Calculated properties

ωB97M-V//ωB97X-D3(BJ) gives the reactant complex of the gas-phase ligand exchange NbH2Cl3 + SiH4 → NbH3Cl2 + SiH3Cl (singlet) (remark: not checked against measurements) an enthalpy at 298 K relative to the separated reactants of -9.3 kJ/mol.

LAK on r²SCAN geometries predicts that an O atom (bonded to 4 In; 3.70 Å from the defect) at an O vacancy (charge 0; the missing O was bonded to 2 In and 1 Ga; nearest metals Ga at 1.5 Å, In at 1.8 Å, In at 2.3 Å, Ga at 3.4 Å and Ga at 3.4 Å) in non-crystalline In-Ga oxide of metal composition In:Ga = 1:2 (remark: such values missed their lab check; a learned potential made the glass) has a quadrupole coupling C_Q of ¹⁷O of 4.27 MHz.

optB88-vdW//rev-vdW-DF2 gives the HCN/CoAl(110) adsorption system (Al/Co-terminated, 3.3 AlCl/nm² preadsorbed) (A = 0.91 nm²) (remark: the same calculation in rev-vdW-DF2 missed its lab check on clean surfaces) an adsorption energy (negative if bound) of -2.43 eV and a change in adsorption energy from the clean surface (positive if weaker) of -0.26 eV.

binary-encounter-Bethe (BEB) theory on G0W0 levels//ωB97X-D3(BJ) predicts that gaseous BaMe (name: methylbarium) (remark: not checked against measurements; too low, as an outer core shell is left out) has a total electron-impact ionization cross section at 8 eV of 3.33 Å², a total electron-impact ionization cross section at 10 eV of 5.07 Å², a total electron-impact ionization cross section at 12 eV of 6.29 Å², a total electron-impact ionization cross section at 15 eV of 8.01 Å², a total electron-impact ionization cross section at 20 eV of 9.71 Å² and a total electron-impact ionization cross section at 30 eV of 11.1 Å².

r2SCAN gives manganese replacing aluminum at a Σ9 (221)/[1-10] symmetrical tilt grain boundary in RuAl with the CsCl structure (1.25 solute atoms/nm²) (remark: the solute's site lies off the boundary plane) a shortest Mn-Ru distance of 2.51 Å, a shortest Mn-Al distance of 2.71 Å, a Bader charge of the Mn solute of 0.69 e, an expansion normal to the boundary, relative to the clean one of 0.00 Å and a magnetic moment of the Mn solute of 3.32 μB.

optB88-vdW//rev-vdW-DF2 gives N2H4* dissociation to 2 NH2* on Mo(110) with 2.3 ethylcyclopentadienyl (EtCp) per nm² (A = 1.75 nm²) (remark: the same calculation in rev-vdW-DF2 missed its lab check on clean surfaces' barriers; the clean surface's cell may differ in width) an energy of the transition state less that on the clean surface, both relative to the gas of 0.76 eV.

LAK on r²SCAN geometries gives the 36 Zn atoms in amorphous In-Ga-Zn-O (In:Ga:Zn = 2:1:3) (defect-free quenched configuration #4) (remark: such values missed their lab check; a learned potential made the glass) a mean size of the quadrupole coupling C_Q of ⁶⁷Zn (over all) of 19.2 MHz, a mean size of the quadrupole coupling C_Q of ⁶⁷Zn (over the 28 bonded to 4 O) of 19.5 MHz and a mean size of the quadrupole coupling C_Q of ⁶⁷Zn (over the 8 bonded to 5 O) of 18.3 MHz.

B2GP-PLYP-D3(BJ)//ωB97X-D3(BJ) predicts that the gas-phase ion-pair formation e⁻ + PdCpH → PdCp⁺ + H⁻ + e⁻ (remark: not checked against measurements) has a thermochemical threshold energy at 0 K of 8.80 eV.

r2SCAN predicts that a Zn atom (bonded to 4 O; 3.38 Å from the defect) at an O vacancy holding one H (charge -1; as H on metal; the missing O was bonded to 1 Ga and 2 Zn; nearest metals Zn at 1.4 Å, Ga at 1.8 Å, Zn at 2.0 Å, Zn at 3.4 Å and In at 3.6 Å) in amorphous In-Ga-Zn oxide (In:Ga:Zn = 1:1:4) (remark: not checked against measurements; a learned potential made the glass; it may ionize in a larger cell; metals trap two of the electrons, and in HSE06 such forms are almost never as stable as charge +1; without the cell's charged background, about 0.2 eV higher per unit of positive charge; with the core hole its sign may differ) has an initial-state Zn 1s binding-energy shift (relative to its element's mean in the defect-free film) of -0.12 eV and an initial-state Zn 1s binding-energy shift (relative to the same atom without the defect) of 0.03 eV.

transition-state theory on PBEsol with r²SCAN+rVV10's prefactor gives a single W adatom on Cu(111) with Al in a quarter of its top layer (remark: not checked against measurements; functionals disagree on its spin; the added element's arrangement is assumed) a rate per path of hopping in the easiest direction (25 °C) of 1.5e+07 s⁻¹, a rate per path of hopping in the easiest direction (100 °C) of 1.4e+08 s⁻¹, a rate per path of hopping in the easiest direction (250 °C) of 1.9e+09 s⁻¹ and a rate per path of hopping in the easiest direction (400 °C) of 8.2e+09 s⁻¹.

r2SCAN predicts that interstitial H near the HfO2/Ga-terminated GaAs(001) interface (4.4 Å into the amorphous HfO2 from interface 2, the lower cation-terminated (001) face of GaAs against HfO2, bonded to 1 O at charge +1, bonded to 2 Hf at charge -1) (remark: one site in one model; one charge is only metastable; includes a wider rearrangement of the stack; the same calculation in HSE06 missed its lab check) has a transition level above valence band of GaAs (+1/-1) of 1.39 eV.

HSE06 gives a V_O carrying 2 extra H atoms near the Al2O3/GaN(0001) heterointerface (1.1 Å into amorphous Al2O3 from interface 1 (Ga face, (0001), of GaN)) (remark: one site in one model; includes a wider rearrangement of the stack; a lower structure may be missing; the passivant doesn't stay bonded at the defect; not checked against measurements) a binding energy (positive if bound) relative to 2 separate atoms of interstitial H 5.1 Å into the amorphous Al2O3 (Fermi level at the VBM of GaN) of -3.40 eV.

HSE06 predicts that the N_O defect in zircon (ZrSiO4) (Δμi = 0 for all elements, relative to the elemental phases) (remark: not checked against measurements) has a formation energy with Fermi level in mid gap of 4.61 eV, a most stable charge with Fermi level in mid gap of -1 e, a formation energy with Fermi level at valence band top (charge +4) of -1.08 eV, a formation energy with Fermi level at valence band top (charge 0) of 5.36 eV and a formation energy with Fermi level at valence band top (charge -1) of 7.84 eV.

r²SCAN on r²SCAN+rVV10 geometries gives 2H-WSe2 (space group P63/mmc) with P replacing 1% of the Se atoms (3.2×10²⁰ cm⁻³) (layered bulk crystal, periodic neutral dopants, pristine r2SCAN+rVV10 cell, no SOC) (remark: not checked against measurements) a number of free holes per dopant of 1.

HSE06 ΔSCF on r²SCAN geometries predicts that As on N's site next to Li on Ga's site in wurtzite GaN (P63mc) (charge 0, atom: Li with 3 N at 1.91 to 1.94 Å, 1 As at 2.39 Å and 2 Ga at 2.55 Å, part of the defect) (remark: such values missed their lab check, which had only other elements; HSE06 may give another structure) has a core-level Li 1s binding-energy shift (relative to Li on Ga's site at charge -2) of 1.93 eV.

LAK on r²SCAN geometries predicts that an In atom (bonded to 6 O at 2.09 to 2.61 Å) in amorphous In-Ga-Zn-O (In:Ga:Zn = 2:3:1) (defect-free quenched configuration #7) (remark: such values missed their lab check, which had only other elements; a learned potential made the glass) has a quadrupole coupling C_Q of ¹¹⁵In of 170 MHz.